Simulation summary

| compound | space group | functional | result |
|---|---|---|---|
| hexagonal NbSe2 | P-62c | r2SCAN+rVV10 | barrier to sliding 0.27 meV/Å²; barrier to sliding, at the harder gap if there are two 0.27 meV/Å² |
| orthorhombic Ra5Hg3Sb | Cmmm | r2SCAN+D4 | barrier to sliding 6.28 meV/Å²; barrier to sliding, at the harder gap if there are two 6.28 meV/Å² |
| 4Hb-TaS2 | P6_3/mmc | r2SCAN+rVV10 | barrier to sliding 2.52 meV/Å²; barrier to sliding, at the harder gap if there are two 2.52 meV/Å² |
| rhombohedral In3Se4 | R-3m | r2SCAN+rVV10 | barrier to sliding 1.66 meV/Å²; barrier to sliding, at the harder gap if there are two 1.66 meV/Å² |
| monoclinic AgVP2S6 | P2/c | r2SCAN+rVV10 | barrier to sliding 1.83 meV/Å²; barrier to sliding, at the harder gap if there are two 1.83 meV/Å² |
| monoclinic Cu16Al16Si4O41 | Cm | r2SCAN+U+rVV10 | barrier to sliding 3.45 meV/Å²; barrier to sliding, at the harder gap if there are two 3.45 meV/Å² |
| CdI2-type ZrTe2 | - | r2SCAN+D4 | barrier to sliding 2.87 meV/Å²; barrier to sliding, at the harder gap if there are two 2.87 meV/Å² |
| rhombohedral K2Y2Se3 | R-3m | r2SCAN+rVV10 | barrier to sliding 0.24 meV/Å²; barrier to sliding, at the harder gap if there are two 0.24 meV/Å² |
| ScCl2 | P63/mmc | r2SCAN+D4 | barrier to sliding 0.76 meV/Å²; barrier to sliding, at the harder gap if there are two 0.76 meV/Å² |
| Bi2Ge2S5 | P-3m1 | r2SCAN+rVV10 | barrier to sliding 1.79 meV/Å² |
| monoclinic BiICl4 | C2/c | r2SCAN+D4 | barrier to sliding 1.73 meV/Å² |
| Cu3Si4O10(OH)2 | C2/c | r2SCAN+U+rVV10 | barrier to sliding 3.58 meV/Å²; barrier to sliding, at the harder gap if there are two 3.58 meV/Å² |
| hexagonal MoTe2 | P-62c | r2SCAN+D4 | barrier to sliding 0.25 meV/Å²; barrier to sliding, at the harder gap if there are two 0.25 meV/Å² |